First-principles data

compound & space group & case & theory & remark & result \\
\hline
Ag2PbCl4 & C2/m & - & GFN1-xTB (tight binding) & - & CBM effective mass 2.07 m_e \\
AgAu$_{5}$Sn$_{2}$ & No. 139 & - & PET-MAD-S 1.6 (machine-learned potential) & - & second-order elastic constant C$_{11}$ 96.06 GPa; second-order elastic constant C$_{12}$ 105.2 GPa; second-order elastic constant C$_{13}$ 97.65 GPa; second-order elastic constant C$_{33}$ 122.2 GPa; second-order elastic constant C$_{44}$ 9.04 GPa \\
WFe$_{5}$ & No. 189 & - & HSE & without LO-TO splitting & maximum zone-center phonon frequency (no LO-TO splitting) 313 cm-1 \\
Bi$_{4}$SeTe$_{5}$ & No. 166 & uniaxially strained by +1.6% along [1-100] & DFT-LDA & - & ΔE vs. the undeformed cell 1.390 meV atom⁻¹; σ (uniaxial, tension positive) 0.876 GPa \\